Calculated properties

| formula | case | method | remark | Ni-C bond length in the transition state (breaking bond) [Å] | modulus of the imaginary harmonic frequency of the transition structure on a rigid slab [cm^-1] | net Bader charge on the adsorbate in the activated complex [e] | ZPVE correction to the forward barrier height [eV] |
|---|---|---|---|---|---|---|---|
| reaction Ni(CO)4* → Ni(CO)3* + CO* on Al/Ni-terminated NiAl(110) precovered with 4.3 C2H5 per nm² | slab cell with a surface area of 0.94 nm² | rev-vdW-DF2 | the layer rearranges into a higher form than its reference, and a lower one may exist | 2.37 | 45 | -1.06 | 0.00 |
| reaction Ni(CH2CHCH2)(Cp)* → Ni(CH2CHCH2)* + (Cp)* on Si-terminated NiSi2(111) precovered with 7.8 Cl per nm² | slab cell with a surface area of 1.15 nm² | rev-vdW-DF2 | the surface itself rearranges; the layer rearranges into a higher form than its reference, and a lower one may exist; DFT didn't follow the whole path | 2.70 | 47 | -0.49 | -0.09 |